DFT results

With vdW-DF3-opt2, we obtain for InSe (space group #14) a magnetic moment of 0.00 μB per atom. With GGA-PBE, we obtain for Al4Gd3Eu (space group #139) a magnetic moment of 0.04 μB per atom. Calculations on CrLaSe2Cl (space group #63) with r²SCAN yield a magnetic moment of 0.00 μB per atom. Calculations on Be3MnTe4 (space group I-42m) with HSE yield a magnetic moment of 0.00 μB per atom. With r2SCAN+D4, we obtain for SOCl2 (space group #8) a magnetic moment of 0.00 μB per atom. With r2SCAN+U, we obtain for CrBaTeO6 (space group #9) a magnetic moment of 0.00 μB per atom. With r²SCAN, we obtain for PaLaBa2O6 (space group #225) a magnetic moment of 0.00 μB per atom. Calculations on CoSb2O6 (space group P42/mnm) with r²SCAN yield a magnetic moment of 0.00 μB per atom. With HSEsol, we obtain for TlLi3I4 (space group #121) a magnetic moment of 0.00 μB per atom. Calculations on CuFeF4 (space group I4/mcm) with r²SCAN yield a magnetic moment of 0.00 μB per atom. With HSE, we obtain for MgSiN2 (space group #166) a magnetic moment of 0.00 μB per atom. With r²SCAN, we obtain for Nb5Ir13Pd2 (space group I4/mmm) a magnetic moment of 0.00 μB per atom.